Q: What does DFT (r2SCAN) give for off-center B on the Nb site in NbSi2 (P6222, #180) (remark: not checked against measurements; only metastable, as the same atoms are lower as a pair)?
A: The formation energy relative to the most stable B site in the extreme Si-rich limit, where a native defect has zero formation energy is 1.18 eV.